Simulation summary

With r²SCAN+rVV10, we obtain for P63/mmc Hf(10-11) on Fm-3m TiC(100) an ideal work of separation of 3.90 J m⁻², a closest atomic contact across the interface of 2.21 Å and a work function of the film minus that of the substrate of -0.67 eV.
Calculations on Pnma Sb2S3(100) on Pnma SrH2(100) with r²SCAN+rVV10 yield an ideal work of separation of 0.39 J m⁻², a closest atomic contact across the interface of 2.15 Å and an interfacial dipole of 0.57 eV.
With r²SCAN+rVV10, we obtain for cubic RuAl(100)/cubic CdTe(100) (remark: this method failed a lab check: work of separation) an ideal work of separation of 2.76 J m⁻².
Calculations on trigonal PtSe2(0001)/rhombohedral Ga2O3(0001) with r²SCAN+rVV10 (remark: this method failed a lab check: work of separation) yield an ideal work of separation of 0.46 J m⁻².
With r²SCAN+rVV10, we obtain for tetragonal ZrSiS(001)/tetragonal CaMoO4(001) (remark: this method failed a lab check: work of separation) an ideal work of separation of 1.15 J m⁻².
With r²SCAN+rVV10, we obtain for zircon-type HfSiO4(110)/antifluorite Na2Te(110) an ideal work of separation of 0.91 J m⁻², a closest atomic contact across the interface of 2.20 Å and an interfacial dipole of 0.98 eV.
Calculations on cubic YZn(111)/rhombohedral TlBiTe2(0001) with r²SCAN+rVV10 (remark: this method failed a lab check: work of separation) yield an ideal work of separation of 1.75 J m⁻².
In the lab, Cu on BN (cubic) shows a work of adhesion of 0.127 J/m² (polycrystal, liquid metal, high pressure high temperature contact, from solidified droplets, wetting angle). With r²SCAN+rVV10, we obtain for Cu(111) deposited on BN(110) (zinc blende structure) (remark: this method failed its lab check) an ideal work of separation of 1.08 J m⁻², a work of adhesion (limited to the metal's work of cohesion) of 1.08 J m⁻² and a contact angle θ of 115 degrees.